crystal, symmetry, case, method, remark, result
ordered Si₀.₅Ge₀.₅, Fmmm, "(001) biaxial strain, ε = -0.5%", AM05, -, strain energy E_s 0.500 meV atom⁻¹; average in-plane stress (tensile positive) -0.707 GPa
MgZn₅S₄Se₂, P3m1, "under biaxial strain of +2% in the (0001) plane, other dimensions fixed", optPBE-vdW, -, strain energy E_s 7.031 meV atom⁻¹; average in-plane stress (tensile positive) 2.624 GPa
Ge₄Sn₂S₄TeSe, Cm, "(001) biaxial strain, ε = -1%", DFT (r2SCAN), doubtful: it relaxed to a cell whose proportions differ from the given one's by over 8%, strain energy E_s 0.917 meV atom⁻¹; average in-plane stress (tensile positive) -0.547 GPa
rocksalt SrO, Fm-3m, uniaxial strain ε = -0.5% along [110], SG4, -, strain energy E_s 0.227 meV atom⁻¹; axial stress under uniaxial loading (tensile positive) -0.717 GPa
BaAu2SiTe3Se, P1, -0.8% uniaxial strain along [100], DFT (PBEsol), -, strain energy E_s 0.154 meV atom⁻¹; axial stress under uniaxial loading (tensile positive) -0.189 GPa
MgZn₄SSe₄, I-4m2, "under uniaxial strain of +2% in the [001] direction, other dimensions fixed", SevenNet-l3i5 (machine-learned potential), -, strain energy E_s 2.279 meV atom⁻¹; axial stress under uniaxial loading (tensile positive) 1.540 GPa
MgSe, R3m, +1% uniaxial strain along [1-100], DFT (r2SCAN), -, strain energy E_s 0.402 meV atom⁻¹; axial stress under uniaxial loading (tensile positive) 0.493 GPa
Ga₂SeTe₂, Imm2, "(001) biaxial strain, ε = +2%", DFT (r2SCAN), -, strain energy E_s 4.764 meV atom⁻¹; average in-plane stress (tensile positive) 1.216 GPa
CoAsO₄, C2/m, "(100) biaxial strain, ε = +2.4%", r2SCAN+D3(BJ), -, strain energy E_s 19.07 meV atom⁻¹; average in-plane stress (tensile positive) 11.96 GPa
delafossite AgInO₂, -, uniaxial strain ε = -2.4% along [1-100], DFT (PBEsol), -, strain energy E_s 3.470 meV atom⁻¹; axial stress under uniaxial loading (tensile positive) -3.143 GPa
LiScSn₂O₆, R3, uniaxial strain ε = -2.4% along [0001], DFT (PBEsol), -, strain energy E_s 3.694 meV atom⁻¹; axial stress under uniaxial loading (tensile positive) -4.249 GPa
B19 TiPt, Pmma, uniaxial strain ε = +4.5% along [001], PET-OMat-S (machine-learned potential), -, strain energy E_s 20.86 meV atom⁻¹; axial stress under uniaxial loading (tensile positive) 9.233 GPa
NbP₂, C2/m, uniaxial strain ε = +2.4% along [010], MS0, -, strain energy E_s 6.503 meV atom⁻¹; axial stress under uniaxial loading (tensile positive) 5.525 GPa
kesterite-type Cu₂ZnSnS₄, -, uniaxial strain ε = +3% along [001], DFT (PBEsol), -, strain energy E_s 2.937 meV atom⁻¹; axial stress under uniaxial loading (tensile positive) 1.671 GPa
MgZnHgO3, P2/m, +1% uniaxial strain along [001], DFT (r2SCAN), -, strain energy E_s 0.112 meV atom⁻¹; axial stress under uniaxial loading (tensile positive) 0.460 GPa
TaP, I4₁md, uniaxial strain ε = -1.2% along [001], HISS+SOC, -, strain energy E_s 1.659 meV atom⁻¹; axial stress under uniaxial loading (tensile positive) -2.941 GPa
Cd3HgS2Te2, P3m1, +2% uniaxial strain along [0001], DFT (r2SCAN), -, strain energy E_s 2.243 meV atom⁻¹; axial stress under uniaxial loading (tensile positive) 1.186 GPa
InBi, P4/nmm, +0.75% [100]/[001] shear strain, PET-OMat-S (machine-learned potential), -, strain energy E_s 0.109 meV atom⁻¹; shear stress σ_s 0.139 GPa
Y₂C₃N₆, C2/m, "(001) biaxial strain, ε = +2.4%", DFT (r2SCAN), -, strain energy E_s 7.540 meV atom⁻¹; average in-plane stress (tensile positive) 3.787 GPa
Li₂BaTiO₄, I-42m, "under uniaxial strain of +1.5% in the [001] direction, other dimensions fixed", DFT (PBEsol), -, strain energy E_s 1.034 meV atom⁻¹; axial stress under uniaxial loading (tensile positive) 1.648 GPa
beta-TeO₃, -, "under uniaxial strain of +3% in the [0001] direction, other dimensions fixed", PET-OMAD-S (machine-learned potential), -, strain energy E_s 7.459 meV atom⁻¹; axial stress under uniaxial loading (tensile positive) 6.384 GPa
AgSn2, Fm-3m, +0.8% biaxial strain in the (111) plane, DFT (PBEsol), -, strain energy E_s 0.470 meV atom⁻¹; average in-plane stress (tensile positive) 0.114 GPa
Ta₂O₅, Pmmn, "(001) biaxial strain, ε = +4.5%", SevenNet-l3i5+D3(BJ) (machine-learned potential), -, strain energy E_s 86.31 meV atom⁻¹; average in-plane stress (tensile positive) 19.70 GPa
CsK4CuO2Se, P4/mmm, +0.75% uniaxial strain along [001], MACE-MPA-0 (machine-learned potential), -, strain energy E_s 0.259 meV atom⁻¹; axial stress under uniaxial loading (tensile positive) 0.361 GPa